{"compound": "the gas-phase dissociative ionization e⁻ + AuMe(PMe3) → AuMe + PMe3⁺ + 2 e⁻", "method": "r²SCAN-D4//ωB97X-D3(BJ)", "remark": "not checked against measurements", "Eth (thermochemical, 0 K) [eV]": 9.60}
{"compound": "low-density amorphous InGaZnO4 (5.24 g/cm³)", "system": "Zn atom (bonded to 4 O at 1.95 to 2.00 Å), defect-free, melt-quenched sample 2", "method": "HSE06 on r²SCAN geometries", "remark": "such values missed their lab check; a learned potential made the glass", "nuclear quadrupole coupling constant C_Q of ⁶⁷Zn [MHz]": -9.2}
{"compound": "amorphous Ga-Zn-O with Ga:Zn = 1:2", "system": "O atom (bonded to 4 Zn; 3.17 Å from the defect) at an O vacancy (charge +2; the missing O was bonded to 1 Ga and 3 Zn; nearest metals Ga at 2.1 Å, Zn at 2.2 Å, Zn at 2.4 Å, Zn at 3.1 Å and Zn at 3.1 Å)", "method": "HSE06 on r²SCAN geometries", "remark": "such values missed their lab check; a learned potential made the glass", "oxygen-17 quadrupolar coupling C_Q [MHz]": 2.19}
{"compound": "NiSi", "space_group": "Pnma", "system": "gallium at the silicon position (Ga_Si)", "method": "PBEsol + defect scattering theory", "remark": "not checked against measurements", "Δρ0,avg/c in the dilute limit [μΩ cm per at.%]": 1.12}
{"compound": "amorphous InGaZnO_x (In/Ga/Zn molar ratio 1/2/1)", "system": "O atom (bonded to 3 Ga; 3.12 Å from the defect) at an O vacancy holding one H (charge -1; as H on metal; the missing O was bonded to 3 Ga; nearest metals Ga at 1.4 Å, Zn at 2.0 Å, Ga at 2.3 Å, Zn at 3.0 Å and Ga at 3.2 Å)", "method": "r2SCAN", "remark": "not checked against measurements; a learned potential made the glass; metals trap two of the electrons, and in HSE06 such forms are almost never as stable as charge +1; without the cell's charged background, about 0.2 eV higher per unit of positive charge; with the core hole its sign may differ", "initial-state ΔBE(O 1s) vs. the O mean in the defect-free film [eV]": 0.09, "O 1s BE shift (initial state only, same atom, defective minus pristine) [eV]": 0.22}
{"compound": "a (100) superlattice of rutile TiO2 and ZrO2", "system": "5 and 1 cation planes in turn, stress-free, space group P2, the ideal rutile cell's axes, single domain at 0 K and fixed strain", "method": "r²SCAN+rVV10 with PBEsol's Born charges and ε∞", "remark": "this method missed its lab check; the rutile cell can't hold a distortion that may lower it; functionals disagree on how polar it is; the cell is polar, so this may be a frozen ferroelectric's response; undoped rutile TiO2 comes out much too soft", "cross-plane relative permittivity εr between applied fields of ±1 MV/cm": 120, "field-induced out-of-plane polarization at 1 MV/cm [μC cm⁻²]": 10.55, "energy storage density at 1 MV/cm perpendicular to the layers [J/cm³]": 5.31}
{"compound": "wurtzite AlN", "space_group": "P63mc", "system": "Si on N's site, net spin 3 μB at charge +2 and 2 μB at charge +1", "method": "HSE06", "remark": "the spin is unsure", "charge-state transition level (1+/2+) referenced to the VBM [eV]": 1.66, "charge-state transition level (1+/2+) under the CBM [eV]": 3.93}
{"compound": "LiCu2Ge", "space_group": "Fm-3m", "method": "PBEsol", "remark": "not checked against measurements", "squared intraband plasma frequency in energy units, ħ²ω_p² [eV²]": 58.7}
{"compound": "gas-phase dissociative ionization e⁻ + SiI(NMe2)2 → Si(NMe2)2 + I⁺ + 2 e⁻", "method": "PBE0-D3(BJ)//ωB97X-D3(BJ)", "remark": "not checked against measurements", "Eth (thermochemical, 0 K) [eV]": 12.09}
{"compound": "zinc-blende GeSi", "system": "boron at the germanium position (B_Ge), Δμi = 0 for all elements, relative to the elemental phases", "method": "HSE06", "remark": "not checked against measurements", "formation energy with the Fermi level at midgap [eV]": 0.51, "thermodynamically stable charge state at EF = E_VBM + Eg/2 [e]": -1, "formation energy E_f of the defect with charge -1 for a Fermi level at the top of the valence band [eV]": 1.05}
{"compound": "diamond-cubic Ge", "space_group": "Fd-3m", "system": "Ta on Ge's site, net spin 1 μB at charge 0 and 2 μB at charge -1", "method": "DD-r²SCAN", "charge-state transition level (1-/0) referenced to the VBM [eV]": 0.24, "charge-state transition level (1-/0) under the CBM [eV]": 0.46}
{"compound": "B4C", "space_group": "Cm", "system": "interstitial titanium atom (Ti_i)", "method": "HSE06", "remark": "a lower state may be missing; less sure for a partly filled d or f shell; the host's gap may be too narrow; this method missed its lab check", "charge-state transition level (1-/0) referenced to the VBM [eV]": 2.53, "charge-state transition level (1-/0) under the CBM [eV]": 1.27, "charge-state transition level (2-/1-) referenced to the VBM [eV]": 3.34, "charge-state transition level (2-/1-) under the CBM [eV]": 0.46}
{"compound": "silicon replacing ruthenium at a Σ9 (221)/[1-10] symmetrical tilt grain boundary in RuAl with the CsCl structure", "system": "1.25 at/nm² of solute", "method": "r²SCAN + Landauer transport", "remark": "this method missed its lab check on pure metals' clean boundaries; may not be converged", "change in specific resistance relative to the clean grain boundary [fΩ m²]": 0.27, "Sharvin-corrected specific resistance [fΩ m²]": 1.12, "electron reflection coefficient R (mean) [%]": 60.7, "conductance per area from the Landauer formula [×10¹⁵ S/m²]": 0.5416}
{"compound": "GaN", "space_group": "P63mc", "system": "wurtzite structure, in tension along [2-1-10], other stresses relaxed", "method": "r2SCAN", "lateral strain ε_lat parallel to [0001] at 15% axial extension [%]": -2.6, "lateral strain ε_lat parallel to [0001] at 17.5% axial extension [%]": -3.1, "lateral strain ε_lat parallel to [0001] at 20% axial extension [%]": -3.6, "lateral strain ε_lat parallel to [0001] at 22.5% axial extension [%]": -4.1, "lateral strain ε_lat parallel to [0001] at 25% axial extension [%]": -4.6, "lateral strain ε_lat parallel to [0001] at 26.4% axial extension [%]": -5.0}
{"compound": "Al2O3 (amorphous, 7.2 surface F per nm²)", "system": "surface Al atom (bonded to F and 3 O, and to 2 F of the adsorbate; 3.4 Å below the adsorbate-free surface's top heavy atom) beside intact adsorbed SiF4, coverage 0.90 × 10¹⁴ cm⁻²", "method": "HSE06 ΔSCF on r²SCAN+rVV10 geometries", "remark": "its lab check passed, but had no case like this; one small patch, and a learned potential made the glass; the surface is metastable, as it has a lower form; at best metastable, as a reacted form is lower; a bond of the surface opens", "Al 2p3/2 CLS relative to the substrate component [eV]": 0.62}
{"compound": "gas-phase reaction BH2N(C(CH3)(NCH3))(CH3) → CH3NC(CH3)NCH2 + BH3", "method": "CCSD(T)//PBE0-D3(BJ)", "remark": "not checked against measurements", "reaction enthalpy ΔrH at T = 298 K [kJ mol⁻¹]": 254.6}